Calculated properties

Crystal; System; Functional; Remark; Thermochemical reaction threshold ΔE(0 K) [eV]
the gas-phase dissociative ionization e⁻ + ZnMe(SH) → ZnMe + SH⁺ + 2 e⁻; -; CCSD(T)//ωB97X-D3(BJ); not checked against measurements; 14.12
gas-phase electron-impact dissociative ionization e + CF3CH2CH3 → CH3CHCF3⁺ + H + 2e; parent molecule: 1,1,1-trifluoropropane; r2SCAN-D4//ωB97X-D3(BJ); -; 13.03
gas-phase reaction e + In(OH2) → In⁺ + H2O + 2e; -; PBE0-D3(BJ)//ωB97X-D3(BJ); not checked against measurements; 5.96
the gas-phase dissociative electron attachment e⁻ + RuI2(CO) → RuI(CO)⁻ + I; -; ωB97M-V//ωB97X-D3(BJ); not checked against measurements; -0.30
GaH3⁻ formation from gaseous GaH3(C2H4) by electron-induced dipolar dissociation with loss of C2H4⁺; -; ωB97M-V//ωB97X-D3(BJ); not checked against measurements; 10.32
the gas-phase dissociative electron attachment e⁻ + AlBr3(OMe2) → AlBr3⁻ + Me2O; -; r2SCAN-D4//ωB97X-D3(BJ); not checked against measurements; -0.34
S⁻ + Lu channel in DEA to gaseous LuS; -; CCSD(T)//ωB97X-D3(BJ); "not checked against measurements; includes a large, rough spin-orbit shift; an atom's spin-orbit lowering may be too small"; 3.02
gas-phase dissociative ionization e⁻ + HNsBu2 → CH3CH2CH(CH3)NH⁺ (rearranged) + CH3CHCH2CH3 + 2 e⁻; parent molecule: di-sec-butylamine; PBE0-D3(BJ)//ωB97X-D3(BJ); -; 7.97
dissociative attachment process e + SiCl2I → I + SiCl2⁻ in the gas phase; -; ωB97M-V//ωB97X-D3(BJ); not checked against measurements; 0.10
gas-phase ion-pair formation e⁻ + TiCl3(NHMe) → TiCl2(NHMe)⁺ + Cl⁻ + e⁻; -; CCSD(T)//ωB97X-D3(BJ); "not checked against measurements; some of this molecule's thresholds have a large triples correction"; 8.38
the gas-phase dissociative electron attachment e⁻ + Si(OMe)(OEt) → Si(OMe) + OEt⁻; -; CCSD(T)//ωB97X-D3(BJ); not checked against measurements; 3.16
gas-phase dissociative electron attachment e⁻ + MoMeF5 → MoF5⁻ + CH3; -; r2SCAN-D4//ωB97X-D3(BJ); not checked against measurements; -1.66
gas-phase dissociative ionization e⁻ + SnMeCl3 → SnCl3⁺ + CH3 + 2 e⁻; -; ωB97M-V//ωB97X-D3(BJ); not checked against measurements; 11.59
the gas-phase ion-pair formation e⁻ + SiHF2Cl → SiHF2⁺ + Cl⁻ + e⁻; -; PBE0-D3(BJ)//ωB97X-D3(BJ); not checked against measurements; 9.88
dissociative attachment process e + SbFBr2 → Br + SbFBr⁻ in the gas phase; -; PBE0-D3(BJ)//ωB97X-D3(BJ); "not checked against measurements; a ground state's spin is unsure"; 1.28
dissociative attachment process e + IrCl(NH2) → Cl + Ir(NH2)⁻ in the gas phase; -; PBE0-D3(BJ)//ωB97X-D3(BJ); "not checked against measurements; a ground state's spin is unsure"; 3.00
the gas-phase dissociative electron attachment e⁻ + MnO2F → MnOF + O⁻; -; ωB97M-V//ωB97X-D3(BJ); "not checked against measurements; unsure, as CCSD(T) disagrees; a ground state's spin is unsure; spin-contaminated"; 1.72
gas-phase ion-pair formation e⁻ + AlMe2(OPh) → AlMe(OPh)⁺ (rearranged) + CH3⁻ + e⁻; -; B2GP-PLYP-D3(BJ)//ωB97X-D3(BJ); not checked against measurements; 9.89
the gas-phase dissociative ionization e⁻ + VEtCl3 → VCl3 + C2H5⁺ + 2 e⁻; -; PBE0-D3(BJ)//ωB97X-D3(BJ); not checked against measurements; 9.80
the gas-phase dissociative electron attachment e⁻ + HfCp2(OMe) → HfCp2 + OCH3⁻; -; ωB97M-V//ωB97X-D3(BJ); "not checked against measurements; a ground state's spin is unsure"; 3.60
electron attachment to an isolated SiH2(OH)2 molecule with dissociation into neutral SiH2(OH) and the OH⁻ anion; -; r2SCAN-D4//ωB97X-D3(BJ); not checked against measurements; 3.74
dissociative electron capture by gaseous IF4 to give IF3 + F⁻; -; B2GP-PLYP-D3(BJ)//ωB97X-D3(BJ); not checked against measurements; -1.53
ionizing collision of an electron with a free RuH(CO)3 molecule producing Ru(CO)3 + H⁺ + 2e; -; B2GP-PLYP-D3(BJ)//ωB97X-D3(BJ); not checked against measurements; 15.89
gas-phase dissociative ionization e⁻ + ZrMe(OMe) → ZrMe + OCH3⁺ (rearranged) + 2 e⁻; -; PBE0-D3(BJ)//ωB97X-D3(BJ); "not checked against measurements; a ground state's spin is unsure"; 12.30
the gas-phase dissociative electron attachment e⁻ + SiMeCl → SiCl⁻ + CH3; -; B2GP-PLYP-D3(BJ)//ωB97X-D3(BJ); not checked against measurements; 1.88
reaction WCl2(NH2)(g) + e⁻ → WCl2⁻(g) + NH2(g); -; CCSD(T)//ωB97X-D3(BJ); "not checked against measurements; a ground state's spin is unsure"; 2.17
gas-phase dissociative ionization e⁻ + GeMe3(SMe) → GeMe2(SMe)⁺ + CH3 + 2 e⁻; -; B2GP-PLYP-D3(BJ)//ωB97X-D3(BJ); not checked against measurements; 9.41
gas-phase ion-pair formation e⁻ + SnCl2(NMe2)2 → SnCl2(NMe2)⁻ + NMe2⁺ + e⁻; -; PBE0-D3(BJ)//ωB97X-D3(BJ); "not checked against measurements; a ground state's spin is unsure; the ion is taken intact, though it has a lower isomer"; 7.67
gas-phase dissociative ionization e⁻ + Ni(CO)3(SMe2) → Ni(CO)2(SMe2)⁺ + CO + 2 e⁻; -; PBE0-D3(BJ)//ωB97X-D3(BJ); "not checked against measurements; the double hybrid and the other functionals disagree"; 7.86
gas-phase dissociative ionization e⁻ + CH2=CMeCOOMe → CH3C(CH2)C(O)OCH2⁺ + H + 2 e⁻; parent molecule: methyl methacrylate; CCSD(T)//ωB97X-D3(BJ); -; 11.25
gas-phase dissociative electron attachment e⁻ + GePhCl3 → GeCl3⁻ + Ph; -; B2GP-PLYP-D3(BJ)//ωB97X-D3(BJ); not checked against measurements; 0.05
gas-phase ion-pair formation e⁻ + InEt3 → InEt2⁺ + C2H5⁻ + e⁻; -; B2GP-PLYP-D3(BJ)//ωB97X-D3(BJ); not checked against measurements; 8.35